Computed values

crystal & case & functional & remark & result \\
\hline
thermal ALD of Ni2Al3 on Al-terminated Ni2Al3(10-11) from Ni(dmap)2, then AlH3(N(CH3)3) & doses: 10 Pa for 2 s then 100 Pa for 10 s, with 5 s purges, dmap: 1-dimethylamino-2-propoxide & a mean-field microkinetic model on RPBE//rev-vdW-DF2 (worse than guessing on published processes) & this model missed its lab check; growth from the precursor alone may be false; the precursor already loosens a ligand as it lands; the model has no sink for the precursor's carbon, so any that stays limits growth; saturation is unsure, as dense layers rebuild the surface; the cycles deposit an excess of the co-reactant's metal, off the film's composition, with solid Al2O3 favoured; the co-reactant alone keeps depositing its own metal; not yet steady & net GPC (Al, 200 °C) 1.1e+06 atoms/nm²; net GPC (Ni, 200 °C) 1.3 atoms/nm² \\
thermal ALD of CuAl on Al/Cu-terminated η2-CuAl(001) (axes b < c < a) from Cu(acac)2, then Al(N(CH3)2)3, then H2 & doses: 10 Pa for 2 s then 100 Pa for 10 s then 100 Pa for 10 s, with 5 s purges, acac: acetylacetonate & a mean-field microkinetic model on optB88-vdW//rev-vdW-DF2 (worse than guessing on published processes) & this model missed its lab check; growth from the precursor alone may be false; the precursor already loosens a ligand as it lands; the model has no sink for the precursor's carbon, so any that stays limits growth; saturation is unsure, as dense layers rebuild the surface; no growth of CuAl, with solid Al2O3 favoured; that may be false, as this functional puts deposition too far uphill; the co-reactant alone keeps depositing its own metal & net GPC (Al, 100 °C) 0.00 atoms/nm²; net GPC (Cu, 100 °C) 0.00 atoms/nm²; net GPC (Al, 300 °C) 0.00 atoms/nm²; net GPC (Cu, 300 °C) 0.014 atoms/nm² \\
thermal ALD of CuAl2 on Al/Cu-terminated θ-CuAl2(101) from Cu(hfac)(vtms), then AlH(CH3)2 & doses: 10 Pa for 2 s then 100 Pa for 10 s, with 5 s purges, hfac: hexafluoroacetylacetonate, vtms: vinyltrimethylsilane, SiC5H12 & a mean-field microkinetic model on optB88-vdW//rev-vdW-DF2 (worse than guessing on published processes) & this model missed its lab check; the precursor already loosens a ligand as it lands; the model has no sink for the precursor's carbon, so any that stays limits growth; saturation is unsure, as dense layers rebuild the surface; the cycles deposit an excess of the co-reactant's metal, with solid Al2O3 favoured; the co-reactant alone keeps depositing its own metal; not yet steady & net GPC (Al, 300 °C) 250000 atoms/nm²; net GPC (Cu, 300 °C) 0.011 atoms/nm² \\
RuO4/Al(C2H5)3 thermal ALD of RuAl (RuO4 dosed first) on Al/Ru-terminated RuAl(110) & doses: 10 Pa for 2 s then 100 Pa for 10 s, with 5 s purges & a mean-field microkinetic model on RPBE//rev-vdW-DF2 (worse than guessing on published processes) & this model missed its lab check; saturation is unsure, as dense layers rebuild the surface; no growth of RuAl, with solid Al2O3 favoured; that may be false, as this functional puts deposition too far uphill & net GPC (Al, 100 °C) 0.00 atoms/nm²; net GPC (Ru, 100 °C) 0.00 atoms/nm²; net GPC (Al, 200 °C) 0.00 atoms/nm²; net GPC (Ru, 200 °C) 0.00 atoms/nm²; net GPC (Al, 300 °C) 0.00 atoms/nm²; net GPC (Ru, 300 °C) 0.00 atoms/nm² \\